Calculated properties

r2SCAN+rVV10//rev-vdW-DF2 run on CHCH2OH* → CCH2OH* + H* on Ir(111) (remark: the same calculation in rev-vdW-DF2 missed its lab check) finished: Ea from the adsorbed reactant = 0.36 eV
r2SCAN+rVV10 run on wurtzite AlN co-doped with Zn (8.33% of cation sites) and Hf (8.33% of cation sites), (0001) film, equibiaxial strain +3%, one SQS realization (Al40Zn4Hf4N48), single polarization domain finished: clamped-ion contribution to the piezoelectric constant e33 = -0.33 C/m², ionic contribution to the piezoelectric coefficient e33 = 2.86 C/m², unrelaxed-ion elastic constant C33 = 392 GPa
r2SCAN-D4/SMD//B3LYP-D4 run on F⁻-induced Si–N bond scission in Si(OH)F2-NHSiH3 (a cluster representing silicon nitride) in water, 3 additional explicit water molecules, 1 M etchant, associative mechanism (remark: this method missed its lab check; the change with temperature is unreliable; ωB97M-V's Si-N barriers are far below those from measured etch rates) finished: log10 of the Eyring rate constant per bond (s⁻¹) at 80 °C and 1 M etchant = 4.6
B2GP-PLYP-D3(BJ)//ωB97X-D3(BJ) run on reaction CS2(g) + e⁻ → CS⁺(g) + S⁻(g) + e⁻ (remark: not checked against measurements; spin-contaminated) finished: thermodynamic threshold energy at 0 K = 14.11 eV